crystal  space group  functional  electric field gradient V_zz at Ta [×10²¹ V/m²]  EFG asymmetry parameter η at the Ta site  Ta quadrupolar coupling magnitude [MHz]  highest NQR transition frequency for Ta [MHz]
ordered Ta0.25Nb0.75C  Cmmm, orthorhombic  r²SCAN  0.45  0.02  34.8  7.46